Calculated properties

compound, system, functional, work function [eV]
Fe4Zn3, "(001) film, about 10 Å thick ({100} on the underlying cubic axes), with Hg for the outermost Zn", DFT-PBEsol, 4.45